1. Sc6Te2Se (C2/m): r²SCAN intrinsic resistivity at 300 K 82.3 μΩ-cm
2. BaMg3Hg2 (C2/m): GGA-PBEsol intrinsic resistivity at 300 K 48.5 μΩ-cm
3. Zr3GeO (Cmcm): r²SCAN intrinsic resistivity at 300 K 41.7 μΩ-cm
4. strontium digermanide (P-3m1): GGA-PBEsol intrinsic resistivity at 300 K 45.0 μΩ-cm
5. Y8ZrN6 (R-3): r²SCAN intrinsic resistivity at 300 K 37.6 μΩ-cm
6. Sc5Se6 (C2/m): r²SCAN intrinsic resistivity at 300 K 35.5 μΩ-cm
7. BaRh5As3 (Cmcm): r²SCAN intrinsic resistivity at 300 K 106.9 μΩ-cm
8. BaPd2P2 (I4/mmm): GGA-PBEsol intrinsic resistivity at 300 K 33.5 μΩ-cm
9. Ba3Cu3Si2 (R-3m): GGA-PBEsol intrinsic resistivity at 300 K 65.3 μΩ-cm
10. CaAl2Ge2 (P-3m1): GGA-PBEsol intrinsic resistivity at 300 K 53.6 μΩ-cm
11. Cu4AuAl (C2/m): r²SCAN intrinsic resistivity at 300 K 4.8 μΩ-cm
12. MoSi (P213): r²SCAN intrinsic resistivity at 300 K 85.9 μΩ-cm